Simulation summary

Q: What does HSE06 + transition-state theory with a kT/h prefactor give for regular Al–O bond, near-interface, Al$_2$O$_3$ on In$_{0.5}$Ga$_{0.5}$As(001) with As termination (1.0 Å into the amorphous Al2O3 from interface 1, the upper As-terminated (001) face of In0.5Ga0.5As against Al2O3, total charge 0, reaction: Al-O + NH3 → Al-NH2 + H-O) (remark: one path at one site in one model; the bonds that change differ from those named; an end point may not be fully relaxed; the products have a lower arrangement; not checked against measurements)?
A: The log10 k_−1 (k_−1 in s⁻¹, reverse step, ZPE-corrected) at 125 °C is 9.5 and the log10 k_−1 (k_−1 in s⁻¹, reverse step, ZPE-corrected) at 400 °C is 11.1.

Task: estimate the optB88-vdW//rev-vdW-DF2 result for the HfSi(210) surface step from Si$_3$H$_8$* + I* to SiH$_3$SiH$_2$SiH$_2$* + HI* (reaction on the Si-terminated slab, bulk cell b < c < a) (remark: not checked against measurements; an adsorbate has partly split).
Answer: reaction energy relative to isolated adsorbed species, without coadsorbate interactions 1.07 eV

Task: estimate the DFT (r2SCAN) result for an In atom (neighbours O at 2.12, 2.12, 2.14, 2.18 and 2.19 Å; nearest metal In at 3.10 Å; 3.3 Å from the defect) at interstitial H (charge +1; as a hydroxyl; nearest metals In at 2.4 Å, In at 2.6 Å, Ga at 3.0 Å, In at 3.1 Å and In at 3.3 Å) in a-InGaZnO (In:Ga:Zn = 3:2:1) (remark: not checked against measurements; a learned potential made the glass; without the cell's charged background, about 0.2 eV higher per unit of positive charge; with the core hole its sign may differ).
Answer: initial-state indium 1s core-electron binding energy minus its mean value in the film without defects 0.26 eV and In 1s BE shift (initial state only, same atom, defective minus pristine) 0.14 eV

Q: What does DFT (r2SCAN) give for the C-O interstitial pair in Ru (No. 194) (periodic simulation cell of 96 sites) (remark: not checked against measurements; may not be converged with the cell's size; only an order of magnitude, with no vibrational entropy)?
A: The log10 of the equilibrium association constant K = [XY]/([X][Y]) in dilute solution at 100 °C (pair and free-solute concentrations per host atom) is 1.1 and the log10 of the equilibrium association constant K = [XY]/([X][Y]) in dilute solution at 400 °C (pair and free-solute concentrations per host atom) is 0.9.

Task: estimate the r²SCAN+rVV10 result for a 2-atom platinum nucleus on the clean NiAl(110) surface (most stable of the structures adsorbed flat).
Answer: minimum intra-cluster Pt-Pt bond length 2.72 Å, shortest distance to a surface Al atom 2.37 Å, q$_B$(cluster) -2.44 e, cluster-projected net spin moment, Hirshfeld scheme 0.2 Bohr magnetons and adhesion energy relative to the free cluster frozen in its supported geometry (positive = bound) 8.94 eV

Q: What does LAK on r²SCAN geometries give for an O atom (bonded to 2 In and 2 Zn; 2.60 Å from the defect) at an O vacancy (charge +2; the missing O was bonded to 2 In and 2 Zn; nearest metals Zn at 2.2 Å, In at 2.5 Å, In at 2.6 Å, Zn at 2.7 Å and Zn at 3.1 Å) in amorphous In-Zn oxide (In:Zn = 1:2) (remark: such values missed their lab check; a learned potential made the glass)?
A: The C_Q (e²qQ/h) of ¹⁷O is -2.49 MHz.

Task: estimate the DFT (r2SCAN) result for an As vacancy near the interface of pseudomorphic Al0.25Ga0.75As on GaAs(001) (3.5 Å into the GaAs from interface 1, at a site bonded to 4 Ga) (remark: one site in one model; the defect moves or rebonds away from this site; not converged with the cell's size; the same calculation in HSE06 missed its lab check).
Answer: effective electron correlation energy, U_eff, of the defect in charge state -1 0.32 eV and effective electron correlation energy, U_eff, of the defect in charge state -2 -0.24 eV

Q: What does rev-vdW-DF2//r²SCAN+rVV10 give for the etch step (*Ge)2(*GeH)Ge(OH) + HBr(g) → (*Ge)2GeBr(OH) + *GeH2 (HBr breaking the Ge-Ge dimer bond) on (2×1)-reconstructed Ge(100) surface with one OH/H pair on every dimer and all OH on the same side of the row (the Ge atom with initial neighbours O 1.80 Å, Ge 2.44 Å, Ge 2.45 Å, Ge 2.51 Å, cleaving its 2.51 Å bond, 1.28 nm² slab cell) (remark: r2SCAN+rVV10 missed its lab check on barriers; a higher saddle may lie on the way)?
A: The transition state energy E$_{TS}$ referenced to the free reactants is 0.52 eV and the reverse barrier is 1.33 eV.

Task: estimate the r²SCAN-D4/SMD//B3LYP-D4 result for the aqueous cleavage of the Si-O bond of SiH2(GeH3)-OH (a cluster model of SiGe) by HF (3 further explicit waters, etchant at 1 mol/L, associative path) (remark: this method missed its lab check).
Answer: Gibbs free energy barrier at 25 °C (largest rise from the reactants or any preceding minimum) 50.0 kJ mol⁻¹ and log10(k$_{Eyring}$/s⁻¹) per bond at 25 °C with 1 mol/L etchant 4.0

Task: estimate the r²SCAN ΔSCF on r²SCAN+rVV10 geometries result for a surface Ti atom (bonded to 5 N, and to O of the adsorbate; 1.1 Å below the adsorbate-free surface's top heavy atom; one of 3 alike) beside reacted CO2 (turned into CHNO2 (with NH from the slab, on Ti)) on TiN(111) with a full NH adlayer extending the nitrogen sublattice (at a coverage of 1.08/nm²) (remark: its lab check passed, but had no case like this; an idealized termination; its calibration, in a metal, may not carry over; other products may be lower).
Answer: E$_B$(Ti 2p3/2) (E$_F$ = 0, calibrated to one experimental line) 454.88 eV

Task: estimate the r²SCAN on r²SCAN+rVV10 geometries result for La dopant on the Hf site at the 180° (010) domain wall in orthorhombic Pca2_1 HfO$_2$ (tetragonal-preserving, in-register wall, -2% biaxial strain normal to the polar direction, q=-1, defect at (0, 0, 0) in non-polar parent coordinates, wall area per defect 52 Å², wall migration with each O confined to its cation tetrahedron) (remark: not checked against measurements; the wall slides freely from some places; uncorrected for its images' field, which can attract the wall).
Answer: energy barrier for the DW to step through the point defect, easy direction of motion 0.014 eV, migration barrier for the domain-wall step through the defect, harder direction 0.697 eV, maximum cumulative energy rise as the domain wall passes the defect, easier direction 0.545 eV and E$_a$ for domain-wall motion past the defect (overall, hard direction) 0.890 eV

Q: What does binary-encounter-Bethe (BEB) theory on G0W0 levels//ωB97X-D3(BJ) give for gaseous TiCl3(NH3) (name: amminetrichlorotitanium) (remark: not checked against measurements)?
A: The total electron-impact ionization cross section at 70 eV is 17.4 Å², the total electron-impact ionization cross section at 100 eV is 16.8 Å², the total electron-impact ionization cross section at 200 eV is 13.1 Å², the total electron-impact ionization cross section at 500 eV is 7.64 Å² and the total electron-impact ionization cross section at 1000 eV is 4.61 Å².

Task: estimate the HSE06 (relaxed in HSE06) result for a molecule of O$_2$ occupying an interstice in an amorphous oxide of In and Ga in the atomic ratio 1:5 (remark: a learned potential made the glass; not checked against measurements, and a related check on crystals missed).
Answer: SD of ε(0/-2) over sites next to voids 0.14 eV, SD of ε(0/-1) over sites next to voids 0.30 eV and SD of ε(-1/-2) over sites next to voids 0.12 eV

Q: What does r²SCAN+rVV10 on rev-vdW-DF2 geometries give for an ordered monolayer of C6H6O (R-OH → RO* + H*, R = phenyl, H* on a surface anion) on uncoated rutile-phase GeO$_2$(110) (2.8 molecules per square nanometre, with 1 in the computational cell) (remark: not checked against measurements; sensitive to the slab's thickness)?
A: The ΔE$_{rxn}$ per molecule (vs uncoated surface + gas, negative if favourable) is -1.98 eV.

Q: What does HSE06 ΔSCF on r²SCAN geometries give for a complex of a Be vacancy and B at the Be position ($\mathrm{V_{Be}}$–$\mathrm{B_{Be}}$) in wurtzite BeO (No. 186) (charge -1, atom: B with 4 O at 1.42 to 1.55 Å, part of the defect) (remark: such values missed their lab check, which had only other elements)?
A: The ΔE$_B$(B 1s) relative to B_Be (q = +1) is -1.50 eV.

Task: estimate the DFT (r2SCAN) result for Pd at the In position ($\mathrm{Pd_{In}}$) in InN.
Answer: palladium Bader net charge at a total defect charge of +3 0.56 e, palladium Bader net charge at a total defect charge of +1 0.91 e and palladium Bader net charge at a total defect charge of 0 0.82 e